hexagonal YAgGe (space group P-62m), [11-20] axis strained uniaxially by -1% by r2SCAN meta-GGA (remark: doubtful: the k-mesh, or the interpolation on it, may be too coarse) → near-Fermi-level density of states (DOS, window half-width ≈ 0.2 eV) 0.101 states/eV per atom
cubic CaCd4La (space group F-43m) by DFT (PBEsol) → near-Fermi-level density of states (DOS, window half-width ≈ 0.2 eV) 0.497 states/eV per atom
ZnSnO3 (space group Cm) by r2SCAN meta-GGA (remark: doubtful) → near-Fermi-level density of states (DOS, window half-width ≈ 0.2 eV) 0.023 states/eV per atom
tetragonal TiCrN2 (space group P4/mmm) by revTPSS → near-Fermi-level density of states (DOS, window half-width ≈ 0.2 eV) 0.310 states/eV per atom, average vF 5.804 10⁵ m/s, spin polarization near EF -24.29 %, maximum spin magnetic moment on a single atom 2.426 Bohr magnetons
GaC2N (space group Pmm2) by DFT (PBEsol) → near-Fermi-level density of states (DOS, window half-width ≈ 0.2 eV) 0.078 states/eV per atom
cubic cerium hexaboride (space group Pm-3m) by DFT (PBEsol) (remark: doubtful) → near-Fermi-level density of states (DOS, window half-width ≈ 0.2 eV) 0.728 states/eV per atom, spin polarization near EF 58.47 %
monoclinic WVGeSi3 (space group Cm) by optB88-vdW → near-Fermi-level density of states (DOS, window half-width ≈ 0.2 eV) 0.352 states/eV per atom
fcc aluminum by DFT (PBE) → near-Fermi-level density of states (DOS, window half-width ≈ 0.2 eV) 0.412 states/eV per atom, average vF 14.34 10⁵ m/s, Hill shear modulus 27.84 GPa, Hill-averaged Young's modulus 74.70 GPa, elastic constant C11 110.6 GPa, elastic constant C12 62.54 GPa [measured: shear modulus = 26 GPa (bulk), Young's modulus = 70 GPa (fcc), C11 = 106.75 GPa (single crystal, 298 K), C12 = 61.3 GPa (cubic, single crystal, 298 K)]
orthorhombic WTiN (space group Pmn21) by DFT-LDA → near-Fermi-level density of states (DOS, window half-width ≈ 0.2 eV) 0.495 states/eV per atom
LiOsO3 (space group R-3c), +1.5% biaxial strain in the (0001) plane, other dimensions held by DFT (PBEsol) → near-Fermi-level density of states (DOS, window half-width ≈ 0.2 eV) 0.566 states/eV per atom, strain energy 6.361 meV/atom, average in-plane stress (tensile positive) 6.564 GPa
rhombohedral Ga2SbCl (space group R-3m) by DFT (PBE) → near-Fermi-level density of states (DOS, window half-width ≈ 0.2 eV) 0.461 states/eV per atom, average vF 5.568 10⁵ m/s
HfTaSnS6 (space group P3m1), at 4 GPa by PBE+D3(BJ) → near-Fermi-level density of states (DOS, window half-width ≈ 0.2 eV) 0.247 states/eV per atom
hexagonal NbSnS4 (space group P-6m2) by r²SCAN+rVV10 → near-Fermi-level density of states (DOS, window half-width ≈ 0.2 eV) 0.603 states/eV per atom
monoclinic Fe4CoPt2Ni (space group Cm), under biaxial strain of -2.25% in the (001) plane by r2SCAN meta-GGA → near-Fermi-level density of states (DOS, window half-width ≈ 0.2 eV) 0.690 states/eV per atom, spin polarization near EF -61.36 %, maximum spin magnetic moment on a single atom 3.102 Bohr magnetons
Pt3PdGe2Si2 (space group Pm), +3% biaxial strain in the (001) plane by DFT (PBE) → near-Fermi-level density of states (DOS, window half-width ≈ 0.2 eV) 0.242 states/eV per atom
cubic PtAu (space group Pm-3m) by r2SCAN meta-GGA → near-Fermi-level density of states (DOS, window half-width ≈ 0.2 eV) 0.681 states/eV per atom, average vF 5.043 10⁵ m/s, Hill shear modulus 27.95 GPa, Hill-averaged Young's modulus 80.12 GPa, energy per atom referenced to the CuPt-type structure 94.48 meV/atom, νH 0.433
VMn (space group Pm-3m) by DFT (PBEsol) → near-Fermi-level density of states (DOS, window half-width ≈ 0.2 eV) 0.356 states/eV per atom, average vF 5.128 10⁵ m/s, Hill shear modulus 129.7 GPa, Hill-averaged Young's modulus 334.6 GPa, elastic constant C11 534.1 GPa, elastic constant C12 131.2 GPa
orthorhombic nickel monosilicide (space group Pmmn) by RPBE → near-Fermi-level density of states (DOS, window half-width ≈ 0.2 eV) 0.269 states/eV per atom, average vF 5.747 10⁵ m/s
PdAs2O6 (space group P-31m) by DFT (PBEsol) → near-Fermi-level density of states (DOS, window half-width ≈ 0.2 eV) 0.430 states/eV per atom, elastic constant C11 325.4 GPa, elastic constant C12 175.9 GPa, elastic constant C13 98.99 GPa, elastic constant C33 196.2 GPa, elastic constant C44 5.37 GPa
orthorhombic NbNF (space group Cmmm) by r2SCAN meta-GGA → near-Fermi-level density of states (DOS, window half-width ≈ 0.2 eV) 0.469 states/eV per atom
MnFe2Pd3 (space group P4/mmm), +4.5% shear strain between [001] and [100] by SCAN → near-Fermi-level density of states (DOS, window half-width ≈ 0.2 eV) 0.617 states/eV per atom, spin polarization near EF -60.66 %, maximum spin magnetic moment on a single atom 4.047 Bohr magnetons
LaTl3 (space group Pm-3m), on the lattice of LaIn3 by DFT-LDA → near-Fermi-level density of states (DOS, window half-width ≈ 0.2 eV) 0.505 states/eV per atom
trigonal TiWS3Se (space group P3m1) by DFT-LDA (remark: doubtful) → near-Fermi-level density of states (DOS, window half-width ≈ 0.2 eV) 0.219 states/eV per atom
NbP (space group P-6m2) by AM05 → near-Fermi-level density of states (DOS, window half-width ≈ 0.2 eV) 0.257 states/eV per atom, average vF 3.114 10⁵ m/s